Calculated properties

| crystal | symmetry | method | result |
|---|---|---|---|
| ordered Zr0.5Ti0.5O2 | P2/c, monoclinic | r2SCAN meta-GGA | Zr-projected mean phonon frequency 209 cm^-1; Ti-projected mean phonon frequency 331 cm^-1; O-projected mean phonon frequency 455 cm^-1 |
| BaSbF7 | P-1, triclinic | r2SCAN meta-GGA | Ba-projected mean phonon frequency 93 cm^-1; Sb-projected mean phonon frequency 246 cm^-1; F-projected mean phonon frequency 305 cm^-1 |
| CrMg2SrN4 | Pmn2_1, orthorhombic | r2SCAN meta-GGA | Sr-projected mean phonon frequency 138 cm^-1; Mg-projected mean phonon frequency 310 cm^-1; Cr-projected mean phonon frequency 408 cm^-1; N-projected mean phonon frequency 508 cm^-1 |
| Mg3Mn2Al18 | Fd-3m | r2SCAN meta-GGA | Mg-projected mean phonon frequency 183 cm^-1; Mn-projected mean phonon frequency 205 cm^-1; Al-projected mean phonon frequency 244 cm^-1 |
| Al2MgTe2Se2 | P1, triclinic | r²SCAN+rVV10 | Mg-projected mean phonon frequency 234 cm^-1; Al-projected mean phonon frequency 297 cm^-1; Te-projected mean phonon frequency 103 cm^-1; Se-projected mean phonon frequency 139 cm^-1 |
| InFeTeO6 | P4_2nm, tetragonal | r²SCAN+U | Fe-projected mean phonon frequency 241 cm^-1; In-projected mean phonon frequency 179 cm^-1; Te-projected mean phonon frequency 257 cm^-1; O-projected mean phonon frequency 461 cm^-1 |
| Al2TeS2 | I4_1md, tetragonal | r²SCAN+rVV10 | Al-projected mean phonon frequency 311 cm^-1; Te-projected mean phonon frequency 93 cm^-1; S-projected mean phonon frequency 270 cm^-1 |
| Ag2GeTeO6 | P-31c, trigonal | r2SCAN meta-GGA | Ag-projected mean phonon frequency 81 cm^-1; Ge-projected mean phonon frequency 275 cm^-1; Te-projected mean phonon frequency 248 cm^-1; O-projected mean phonon frequency 462 cm^-1 |
| Na3HoCl6 | P21/c | r²SCAN+rVV10 | Na-projected mean phonon frequency 140 cm^-1; Ho-projected mean phonon frequency 109 cm^-1; Cl-projected mean phonon frequency 152 cm^-1 |
| MnNa6Se4 | P6_3mc, hexagonal | r²SCAN+rVV10 | Na-projected mean phonon frequency 150 cm^-1; Mn-projected mean phonon frequency 174 cm^-1; Se-projected mean phonon frequency 115 cm^-1 |
| SrLaO4 | Cm, monoclinic | r2SCAN meta-GGA | phonon band center 273 cm^-1; Debye temperature from the mean phonon frequency 524 K; largest gap in the phonon spectrum 601 cm^-1; zero-point energy (ZPE) 50.8 meV per atom; gravimetric heat capacity at constant volume (298 K) 0.438 J g⁻¹ K⁻¹ |
| C4H11GaN2S2 | P2_1/c, monoclinic | r²SCAN+rVV10 | N-projected mean phonon frequency 738 cm^-1; H-projected mean phonon frequency 1721 cm^-1; Ga-projected mean phonon frequency 183 cm^-1; C-projected mean phonon frequency 831 cm^-1; S-projected mean phonon frequency 229 cm^-1 |